crystal  case  functional  remark  bond length Zn-H [Å]  shortest bond length Zn-O [Å]  longest bond length Zn-O [Å]
bare amorphous InGaZnO4  surface Zn atom (bonded to H and 3 O; 1.7 Å below the adsorbate-free surface's top heavy atom) beside intact adsorbed SiHMe3, coverage 0.86 per nm²  r²SCAN+rVV10  one small patch, and a learned potential made the glass; at best metastable, as a reacted form is lower  1.74  1.89  2.01